{"compound": "trigonal VPtS2Se2", "space_group": "P-3m1, no. 164", "method": "GGA-PBE", "density of states within about 0.2 eV of the Fermi energy [states/eV per atom]": 0.330, "near-E_F spin polarization [%]": 67.58, "maximum local spin moment [μB]": 1.538}